Calculated properties

Mg2Hg2SeS3 (Pm, #6)
functional: r²SCAN
θD from elastic constants: 208.4 K

Ba2LaTi2O7 (I4/mmm, #139), neutral Ba vacancy, 24-atom cell, chemical potentials of the pure elements
functional: GGA-PBEsol
formation energy: 2.3 eV

Cr2TaNbC4 (R-3m)
functional: OFR2
density of states N(E) averaged over approximately EF ± 0.4 eV: 0.451 states/eV per atom
spin polarization around the Fermi energy: 30.04 %
max. atomic spin moment ms: 2.027 μ_B

KTlSe3(110) (Cmc21, #36), 12.0 Å thin film
functional: HSE
VBM depth below vacuum: 5.1 eV

MgZrIrIn(110) (F-43m, #216), 9.3 Å thin film
functional: MACE-MPA-0 (machine-learned potential)
surface formation energy: 1.1 J/m2

Ni4Zn3Ge (I4/mmm, #139)
functional: GGA-PBEsol
remark: without LO-TO splitting
maximum zone-center phonon frequency (no LO-TO splitting): 261 cm^-1

ZrAu (P4/mmm), (101) surface, 9.8 Å film
functional: GGA-PBEsol
electron work function: 4.3 eV

NdY3S6(010) (P21/m, #11), 5.9 Å thin film
functional: HSE
VBM depth below vacuum: 5.9 eV

Mg5Bi, (10-10)-oriented film, ~8 Å slab cut parallel to the {11-20} planes of the hexagonal parent structure
functional: HSEsol
density of states N(E) averaged over approximately EF ± 0.2 eV: 0.353 states/eV per atom

MgScPt (Pnma), neutral Sc-on-Mg antisite, 24-atom cell
functional: HISS
density of states N(E) averaged over approximately EF ± 0.4 eV: 0.486 states/eV per atom

high-pressure orthorhombic iron tetraphosphide(110), 8.9 Å thin film
functional: HSE
electron affinity (EA): 4.2 eV

La3Ag3Ga6AlIn2 (F222, #22)
functional: MACE-MPA-0 (machine-learned potential)
volume per atom: 22 Å^3/atom

Mo3SnS6Se2 (P3m1, #156)
functional: r²SCAN
density of states N(E) averaged over approximately EF ± 0.4 eV: 0.058 states/eV per atom

TiNbMo (P3m1, #156), Mn atom occupying a Mo lattice site, on 1 of 9 sublattice sites
functional: HSE
remark: doubtful: it includes the strain energy of another functional's geometry
substitution energy E_sub: 1.8 eV

Na2SrO2 (P-3m1)
functional: rev-vdW-DF2
remark: doubtful: it includes the strain energy of another functional's geometry
formation enthalpy: -2.0 eV atom⁻¹

NbMo2 (I4/mmm)
functional: GGA-PBEsol
formation enthalpy: -0.1 eV atom⁻¹

La8Sb4AsS3 (C2/m, #12)
functional: MACE-MPA-0 (machine-learned potential)
formation enthalpy: -1.6 eV atom⁻¹

BaLa2S4 (I-42d, #122), Rb atom occupying a Ba lattice site, on 1 of 4 sublattice sites
functional: DSH
computed E_gap (HOMO-LUMO): 0.000 eV
net magnetic moment of the simulation cell (spin only): 1 μ_B
max. atomic spin moment ms: 0.132 μ_B

In5AlP6 (Pmm2, #25), neutral Al-on-In antisite defect (site 3 of 3), 24 atoms/cell
functional: HSE
computed largest Eg near the Fermi energy: 1.768 eV
computed E_gap (HOMO-LUMO): 1.768 eV

Ga4Al2As5Sb (P1, #1), neutral Al-on-Ga antisite defect (site 2 of 4), 24-atom cell, chemical potentials of the pure elements
functional: r²SCAN
formation energy: -0.4 eV

AuRhO2 (P63/mmc, #194), neutral Au-on-Rh antisite defect, 32 atoms/cell
functional: r²SCAN
remark: doubtful: the moment doesn't fit the electron count, so bands are partly filled on this k-mesh
net magnetic moment of the simulation cell (spin only): 1.754 μ_B
max. atomic spin moment ms: 0.734 μ_B

PtPdAgB (R3m), (11-20) surface, 4.6 Å film
functional: r²SCAN
electron work function: 4.6 eV

W2MoCrN4 (P-6m2, #187)
functional: SevenNet-0 (machine-learned potential)
remark: without LO-TO splitting
maximum zone-center phonon frequency (no LO-TO splitting): 683 cm^-1

SrCaTi2O6(100) (I-42m, #121), 5.4 Å thin film
functional: LDA+U
electron affinity (EA): 2.2 eV

Mn2Co4AlGe (R-3m, #166), Mg atom occupying a Mn lattice site, on 1 of 8 sublattice sites
functional: BEEF-vdW
remark: doubtful: it includes the strain energy of another functional's geometry
substitution energy E_sub: 0.7 eV

Ti8Ir2Ga (C2/m, #12)
functional: DFT-LDA
density of states N(E) averaged over approximately EF ± 0.4 eV: 1.140 states/eV per atom

Hf2ZrTiN4(11-20) (R-3m, #166), 4.7 Å thin film
functional: optPBE-vdW
density of states N(E) averaged over approximately EF ± 0.2 eV: 0.630 states/eV per atom

Ta2Ru3IrAl2(110) (P4mm, #99), 10.8 Å thin film
functional: HISS
density of states N(E) averaged over approximately EF ± 0.2 eV: 0.256 states/eV per atom

Nb4O5 (P42/nmc, #137), Sb atom occupying a Nb lattice site, on 1 of 16 sublattice sites
functional: r²SCAN
remark: doubtful: a missing or small moment may come from starting with too little spin, or none
density of states N(E) averaged over approximately EF ± 0.4 eV: 0.312 states/eV per atom

Cu2Pd8Pt (C2/m, #12)
functional: PBEsol+DMFT
maximum long-time d-shell magnetic moment in the paramagnetic phase: 0.093 μ_B
maximum short-time (τ = 0) d-shell moment: 0.714 μ_B
QP mass enhancement: 1.117

Y3Zn2Al3 (Cmcm, #63)
functional: r2SCAN+SOC
density of states N(E) averaged over approximately EF ± 0.4 eV: 0.629 states/eV per atom

Nb3Al8(100) (C2/m, #12), 13.8 Å thin film
functional: PET-OMAD-S (machine-learned potential)
surface formation energy: 2.1 J/m2